Computed values

| Crystal | Symmetry | System | Method | Theoretical band gap [eV] |
|---|---|---|---|---|
| nickel manganese oxide (NiMn7O16) | P2/m | - | HSE06 | 1.49 |
| magnesium beryllium sulfide (MgBeS2) | I-42d | - | DD-RSH-CAM | 5.00 |
| ordered Sr0.5Ca0.5HfO3 | Pmn21 | - | evGW0 | 7.10 |
| SrY15In15SiO48 | P1 | - | HSE06 | 4.29 |
| Ge3 Mo2 O12 | C2/c | - | r2SCAN+rVV10 | 2.75 |
| Ag6 Al11 Cu6 S24 Tl1 | C2 | - | an optimally tuned hybrid with spin-orbit coupling | 2.20 |
| Cl1 La3 O4 | I-4m2 | NSP calculation | r²SCAN | 3.56 |
| LiBaSrBiSe | P63mc | - | r²SCAN | 1.06 |